| Formula | Space group | Case | Method | Remark | Result |
|---|---|---|---|---|---|
| trigonal Cd3SSe5Zn3 | P3m1, #156 | neutral selenium vacancy (site 3 of 5), simulation box of 36 atoms | r2SCAN | - | mean radial shift ⟨Δr⟩ of the defect's first neighbours (negative if inward) -0.351 Å; largest host-atom relaxation distance 0.593 Å |
| Sr5Ag2Zn | Fmmm | - | PBEsol | - | DOS within ~0.4 eV of EF 0.798 states/eV per atom |
| orthorhombic Ge3SiSn2 | Pmm2, #25 | bismuth atom occupying a germanium lattice site (next to 2 Ge and 2 Si), sublattice concentration 1/12 | TM | doubtful: it includes the strain energy of another functional's geometry | substitution energy 1.01 eV |
| orthorhombic AgCNS | Pnnm | Mo substituting for Ag, 1 in 8 | PET-OMat-S (machine-learned potential) | - | substitution energy 1.87 eV |
| monoclinic Al6GaN8Sc | Pm, #6 | neutral nitrogen vacancy (site 2 of 8), 32-atom supercell, elemental reference states | PBEsol | doubtful | formation energy E_f 3.68 eV |
| hexagonal Ba3PSb2 | P-62m, #189 | neutral phosphorus vacancy, simulation box of 36 atoms | r2SCAN | - | mean radial shift ⟨Δr⟩ of the defect's first neighbours (negative if inward) 0.040 Å; largest host-atom relaxation distance 0.248 Å |
| hexagonal InPb3Zr5 | P6_3/mcm, #193 | tin atom occupying an indium lattice site, sublattice concentration 1/4 | PET-OMat-S (machine-learned potential) | - | substitution energy -0.59 eV |
| tetragonal PdV | P4/mmm, #123 | - | SevenNet-l3i5 (machine-learned potential) | - | formation energy -0.18 eV per atom |
| filled skutterudite Fe4P12Y | - | selenium atom occupying a phosphorus lattice site, with 4.17% selenium | r2SCAN | - | DOS within ~0.4 eV of EF 0.463 states/eV per atom |
| Mo2STe2Se | Pm | - | revTPSS | doubtful: it includes the strain energy of another functional's geometry | formation energy -0.53 eV per atom |
| hexagonal Br3Pu | P6_3/m, #176 | - | PBEsol+SOC | - | largest atomic spin magnetic moment 4.688 Bohr magnetons; maximum magnitude of the site-projected orbital moment 3.349 Bohr magnetons |
| GaInLaY | - | (110) thin film, t ≈ 8 Å, outermost In atoms replaced with Tl | HSE06 | - | calculated band gap 0.00 eV |
| hexagonal CoGa2Zr6 | P-62m, #189 | tantalum atom occupying a zirconium lattice site (14-fold site), with 16.7% tantalum | HSEsol | - | DOS within ~0.4 eV of EF 0.731 states/eV per atom |
| orthorhombic FGaS | Pnnm, #58 | two-dimensional (2D) nanosheet, N = 3 layers | rVV10 | - | E_vac − E_VBM 8.39 eV |
| tetragonal MoTi4 | I4/m, #87 | (100) slab, 10.7-Å-thick slab | HISS | doubtful: it includes the strain energy of another functional's geometry | γ_surf 2.71 J m⁻² |
| Ti2MoAl | P4/mmm | (110) surface, 9.1 Å film | r2SCAN | - | ⟨dNN⟩ 2.672 Å; separation of the film's two opposite outermost atomic planes 7.064 Å; shortest interatomic contact 2.615 Å |
| MoSn4S10 | C2/m | sheet, 1 layer | r²SCAN+rVV10 | - | cleaving energy 0.28 J m⁻² |
| monoclinic Hg2Se2Te3Zn3 | Cm, #8 | - | Stillinger-Weber (force field) | - | K0 55 GPa |
| Ruddlesden-Popper Fe2O7Sr3 | - | hydrogen atom occupying an oxygen lattice site (site 1 of 3), sublattice concentration 1/28 | r2SCAN | - | lattice constant a 3.852 Å; lattice parameter c 19.97 Å; doped-site bond distance d_avg, averaged over the 2 nearest neighbours 1.937 Å; relative variation of the volume per atom 0.452 % |
| rhombohedral Al3As8Ga5 | R3m, #160 | beryllium atom occupying an aluminum lattice site (site 2 of 3), sublattice concentration 1/9 | HSE06 | doubtful: it includes the strain energy of another functional's geometry | substitution energy 1.54 eV |
| tetragonal CuRh8 | I4/mmm, #139 | (110) slab, 22.6-Å-thick slab | BEEF-vdW | - | E_vac − EF 5.33 eV |
| tetragonal Ag5HfMg4 | P4/mmm, #123 | (101) slab, 12.5-Å-thick slab | WC | doubtful: it includes the strain energy of another functional's geometry | γ_surf 1.46 J m⁻² |
| trigonal Na2Nb2SSe3 | P3m1, #156 | neutral hydrogen interstitial defect, 32-atom supercell, elemental reference states | LDA | doubtful: it includes the strain energy of another functional's geometry | formation energy E_f 0.33 eV |
| ZrTiTe4 | P2/m | V substituting for Zr, 1 in 4 | rVV10 | - | DOS within ~0.4 eV of EF 0.503 states/eV per atom; spin polarization P close to the Fermi level 22.02 %; total spin magnetic moment of the cell 2.024 Bohr magnetons; largest atomic spin magnetic moment 1.717 Bohr magnetons |